BeCd2STe2 [Cm] was studied in DFT (r2SCAN), where its mean distance from the Be site to its first shell of neighbours equals 2.064 Å.